When the reaction Rh(acac)(CO)2* + O* → Rh(CH3C(O)CHC(CH2)O)(CO)2* + OH* on Rh(111) precovered with 5.1 O per nm² (1.57 nm² cell, acac: acetylacetonate) is calculated with r²SCAN+rVV10//rev-vdW-DF2 (remark: the same calculation in rev-vdW-DF2 missed its lab check on clean surfaces' barriers; the slab's lower magnetic state isn't used; the clean surface's cell may differ in width), the energy of the transition state less that on the clean surface, both relative to the gas is 1.28 eV.
We ran ωB97M-V/SMD//B3LYP-D4 with no outer waters on the aqueous conversion of [Ni(OH)2(H2O)4] (octahedral, triplet) to [Ni(OH)2(H2O)3] (square pyramidal, triplet) (water in the balanced reaction taken as liquid) (remark: not checked against measurements) and found that its standard Gibbs energy change at 25 °C is 0.1 kJ/mol.
When CH3CH2CH3 on Mo(111) is calculated with rev-vdW-DF2 (remark: this method missed its lab check), the adsorption energy (negative if bound) is -0.40 eV and the formation energy (against CH4(g) and H2(g)) is 0.93 eV.
We ran optB88-vdW//r²SCAN+rVV10 on the reaction aniline → NHPh* + H* (by N-H scission, with the H going to the surface's N) on clean (100)-oriented TiN surface (slab cell with a surface area of 1.16 nm²) (remark: not checked against measurements) and found that its reaction energy (from the separated reactants to the adsorbed products) is -0.57 eV.